Simulation summary

## Ba6Mg2In intermetallic (Fmmm), (110) surface plane, 11.2 Å film
HSE results
density of states within about 0.2 eV of the Fermi energy: 0.834 states/eV per atom

## FeGa5 (I4/mcm), Mn substituting for Fe, 1 in 8
r²SCAN results
substitution energy E_sub: -0.10 eV

## calcium yttrium telluride (CaY2Te3) (P-3m1), Y_i⁰ center, 24-atom cell
HSE results
density of states within about 0.4 eV of the Fermi energy: 0.416 states/eV per atom

## CdHg5STe5 (Cm), Cd_i⁰ center, 36-atom cell
r²SCAN results
remark: doubtful: a label or description may not fit the structure that was computed
max. displacement of host atoms: 3.057 angstrom